Simulation summary

formula & system & functional & remark & Ir 4f7/2 core-level binding energy relative to EF (calibrated against one experimental peak) [eV] & Ir 4f7/2 core-level shift with respect to the substrate line [eV] & initial-state Ir 4f7/2 chemical shift referenced to the substrate signal [eV] & ΔBE_final(Ir 4f7/2) vs. substrate peak [eV] \\
\hline
Ir(111) (clean surface) & surface Ir atom (bonded to 9 Ir, and to Cl of the adsorbate; level with the adsorbate-free surface's top heavy atom; one of 6 alike) beside the adsorbed product of the step SiH2Cl* → SiH2* + Cl* (earlier: SiH2Cl2 dissociates at its bond to Cl), θ = 0.98 nm⁻² & r²SCAN ΔSCF on r²SCAN+rVV10 geometries & its lab check passed, but had no case like this; one H had left the Si atom beforehand, which the equation doesn't show; the product may have lower forms & 60.44 & -0.37 & -0.35 & -0.02 \\